{"compound": "niobium molybdenum sulfide (NbMoS4)", "space_group": "P-6m2", "system": "substitutional As impurity at the S site (As_S) (next to 3 Nb), 1 in 16", "method": "PBE+D3(BJ)", "density of states within about 0.4 eV of the Fermi level [states/eV per atom]": 0.404}
{"compound": "TiZrS2Se2", "space_group": "P3m1", "system": "neutral Se interstitial (Se_i), under -3% of biaxial strain in the (0001) plane, 24-atom cell, from the pure elements", "method": "PBE+D3(BJ)", "formation energy [eV]": 2.34}
{"compound": "TaGe2", "space_group": "P6222", "system": "Zn substituting for Ge, 16.7% Zn", "method": "PBEsol", "density of states within about 0.4 eV of the Fermi level [states/eV per atom]": 0.302}
{"compound": "FeB-type TiSi", "space_group": "Pnma", "system": "(100) surface, 16.3 Å film", "method": "PBE", "surface energy [J/m2]": 2.33}
{"compound": "HfTi3", "space_group": "Imm2", "method": "PBEsol", "density of states within about 0.4 eV of the Fermi level [states/eV per atom]": 1.192, "Drude plasma energy (mean over directions) [eV]": 3.784, "resistivity times mean free path, ρλ (mean over directions) [10⁻¹⁶ Ω m²]": 12.03, "energy of mixing from Hf and Ti in the P63/mmc structure [meV/atom]": 34.48}
{"compound": "Mo-Pt compound MoPt", "space_group": "P-6m2", "system": "neutral antisite Mo on the Pt sublattice (Mo_Pt), under -1% of biaxial strain in the (0001) plane, 36-atom cell", "method": "PBE", "density of states within about 0.4 eV of the Fermi level [states/eV per atom]": 0.792}
{"compound": "vanadium aluminum bismuth antimonide (V3Al3Bi2Sb)", "space_group": "C2", "method": "LDA", "magnetic moment [μB/atom]": 0.14}
{"compound": "WZ aluminium arsenide (10-10) surface", "system": "3.4 Å film", "experiment": "bulk AlAs (F-43m): band gap 2.17 eV (298 K)", "method": "HSE06", "calculated band gap [eV]": 3.25}
{"compound": "gold copper antimonide (AuCuSb2)", "space_group": "P-3m1", "system": "substitutional Co impurity at the Cu site (Co_Cu), 1 in 9", "method": "PBEsol", "substitution energy [eV]": -0.42}
{"compound": "ordered NiSi0.25Ge0.75", "space_group": "P21/m", "method": "optB86b-vdW", "density of states within about 0.4 eV of the Fermi level [states/eV per atom]": 0.300}
{"compound": "magnesium mercury zinc sulfide (MgHgZn3S5)", "space_group": "Cm", "system": "neutral antisite Mg on the Zn sublattice (Mg_Zn) (site 2 of 3), 30-atom cell, from the pure elements", "method": "PBEsol", "formation energy [eV]": -1.25}
{"compound": "BiSnSbS4", "space_group": "R3m", "system": "two-dimensional crystal, 2 layers", "method": "rVV10", "cleavage energy [J/m2]": 0.37}
{"compound": "lithium chromium fluoride (Li2CrF6)", "space_group": "P42/mnm", "system": "(100) slab, 6.9 Å film", "method": "PBEsol", "surface energy [J/m2]": 0.89}
{"compound": "nickel cobalt germanide (NiCo2Ge2)", "space_group": "P3m1", "system": "(11-20) slab, 3.8 Å film", "method": "PW91", "density of states within about 0.2 eV of the Fermi level [states/eV per atom]": 1.182}
{"compound": "ordered Ga0.2Al0.8As (100) surface", "space_group": "I-4", "system": "13.5 Å film", "method": "PBE+D3", "electron affinity [eV]": 4.33}
{"compound": "cadmium manganese sulfide (CdMnS2)", "space_group": "Pmn21", "method": "PBEsol", "electron effective mass [m_e]": 0.08}
{"compound": "Pt2Mo2SSe4Te3", "space_group": "Pm", "method": "LDA", "density of states within about 0.4 eV of the Fermi level [states/eV per atom]": 0.494}
{"compound": "ordered ZnS0.5Te0.5", "space_group": "P3m1", "method": "PET-MAD-S 1.6 (machine-learned potential)", "bulk modulus [GPa]": 58}
{"compound": "ordered MoS1.25Te0.75", "space_group": "P3m1", "system": "substitutional vanadium impurity at the Mo site (site 4 of 4), 1 in 16", "method": "PBE+D3(BJ)", "calculated gap between filled and empty levels [eV]": 0.000}
{"compound": "Hf2ZrTi2N5", "space_group": "C2/m", "system": "neutral N vacancy (next to 2 Hf, 2 Ti and 2 Zr), 30-atom cell", "method": "r2SCAN+SOC", "density of states within about 0.4 eV of the Fermi level [states/eV per atom]": 0.400}
{"compound": "La-Ga compound LaGa6", "space_group": "P4/nbm", "method": "r²SCAN", "remark": "doubtful: it includes the strain energy of another functional's geometry", "formation energy [eV/atom]": -0.41}
{"compound": "SC16 gallium monoarsenide (110) surface", "system": "4.9 Å film", "experiment": "bulk GaAs (zincblende, F-43m): band gap 1.43 eV", "method": "WC", "remark": "doubtful: the cells may differ in a second way, such as a distortion that only some of them made, so their differences needn't come from the stated change", "calculated smallest direct gap [eV]": 0.939}
{"compound": "lanthanum orthotantalate (LaTaO4)", "space_group": "P2/c", "method": "r²SCAN", "lattice constant a [Å]": 5.320, "lattice constant b [Å]": 5.721, "lattice constant c [Å]": 5.480, "density [g/cm³]": 7.694, "mean distance to the nearest neighbour [Å]": 2.003, "β of the conventional cell [°]": 96.62}
{"compound": "aluminum vanadium carbide (AlVC2)", "space_group": "P63mc", "system": "(10-10) slab, 14.3 Å film", "method": "LDA", "remark": "doubtful", "work function [eV]": 5.41}